tetragonal La4BiTe7 in No. 115, neutral Bi antisite on the Te site (Bi(Te)) (site 4 of 5), calculated in a cell of 24 atoms | r²SCAN (remark: doubtful) | density of states within about 0.4 eV of the Fermi level 0.258 states/eV per atom
monoclinic Ti3In2Se6 in No. 12, Pb substitutional on Ti (Pb(Ti)) (site 2 of 2), 1 out of 9 | PBEsol | density of states within about 0.4 eV of the Fermi level 0.527 states/eV per atom
Sc2Se in Pnma | HSE06 | density of states within about 0.4 eV of the Fermi level 0.626 states/eV per atom
monoclinic SnSi3 in No. 6, neutral missing Si atom (V(Si)) (site 9 of 9), calculated in a cell of 24 atoms | PBEsol | density of states within about 0.4 eV of the Fermi level 0.194 states/eV per atom
rhombohedral La6NbO12 in No. 148, Sr substitutional on La (Sr(La)), 1 out of 12 | r²SCAN (remark: doubtful: the average over energy may be far from the value at the Fermi level itself, and can even change the other way) | density of states within about 0.4 eV of the Fermi level 0.897 states/eV per atom
Sc3Hf5N8 in R-3m, neutral Sc-on-Hf antisite (site 2 of 3), 32-atom cell | HSE06 | density of states within about 0.4 eV of the Fermi level 0.201 states/eV per atom
monoclinic FeIr4 in No. 12, Cu substitutional on Fe (Cu(Fe)), 1 out of 6 | HSE06 | density of states within about 0.4 eV of the Fermi level 0.537 states/eV per atom | spin polarisation near the Fermi level -0.40 % | net spin moment of the cell 3.715 μB | largest spin moment on one atom 3.627 μB
hexagonal Mg2NiAl3 in No. 194, neutral missing Mg atom (V(Mg)), calculated in a cell of 36 atoms | r2SCAN+rVV10 | density of states within about 0.4 eV of the Fermi level 0.312 states/eV per atom
Sr2Ni4MgZn5 in Cmmm | AM05 | density of states within about 0.4 eV of the Fermi level 0.516 states/eV per atom
Sr2IrRh3 in R-3m | PBEsol | density of states within about 0.4 eV of the Fermi level 1.162 states/eV per atom
tetragonal titanium trialuminide in No. 139, Ta substitutional on Al (Ta(Al)) (site 5 of 5), 4.17% Ta substitution | r²SCAN | density of states within about 0.4 eV of the Fermi level 0.389 states/eV per atom
triclinic Pd13Sn2 in No. 2, neutral missing Pd atom (V(Pd)) (site 3 of 7), calculated in a cell of 30 atoms | r²SCAN | density of states within about 0.4 eV of the Fermi level 0.910 states/eV per atom
BaRuO3 in P63mc, F substituting for O, 16.7% F | vdW-DF2 | density of states within about 0.4 eV of the Fermi level 0.532 states/eV per atom
Cr2B in I4/mcm | HSE03 | density of states within about 0.4 eV of the Fermi level 0.511 states/eV per atom
tetragonal Ta2WAl in No. 123, neutral Ta antisite on the W site (Ta(W)), calculated in a cell of 32 atoms | LDA | density of states within about 0.4 eV of the Fermi level 0.607 states/eV per atom
hexagonal ZrO in P-62m, Rh substituting for Zr (6-fold site), 1 in 18 | HSE06 | density of states within about 0.4 eV of the Fermi level 0.133 states/eV per atom
orthorhombic PtAg3Cu4 in No. 25, Pd substitutional on Cu (Pd(Cu)) (site 1 of 4), 25% Pd substitution | r²SCAN | density of states within about 0.4 eV of the Fermi level 0.342 states/eV per atom
rhombohedral AuCuSn2 in No. 148, Co substitutional on Cu (Co(Cu)) (next to 1 Au, 1 Cu and 6 Sn), 1 out of 6 | HSE06 | density of states within about 0.4 eV of the Fermi level 0.299 states/eV per atom
hexagonal CaAg4Al6 in No. 187 | HSE03 | density of states within about 0.4 eV of the Fermi level 0.264 states/eV per atom
trigonal La3Pt2NiIn3 in No. 157 | r2SCAN+rVV10 | density of states within about 0.4 eV of the Fermi level 0.638 states/eV per atom
LaYIrZn in F-43m | LDA | density of states within about 0.4 eV of the Fermi level 0.598 states/eV per atom
orthorhombic Mg7PbGe4 in No. 44, intermediate pair configuration | r²SCAN (remark: doubtful) | density of states within about 0.4 eV of the Fermi level 0.254 states/eV per atom
hexagonal Mg14SiSb in No. 187, Li substitutional on Mg (Li(Mg)) (next to 10 Mg and 2 Sb), 2.38% Li substitution | revTPSS | density of states within about 0.4 eV of the Fermi level 0.380 states/eV per atom
hexagonal Nb3MoN4 in No. 187 | TPSS | density of states within about 0.4 eV of the Fermi level 0.331 states/eV per atom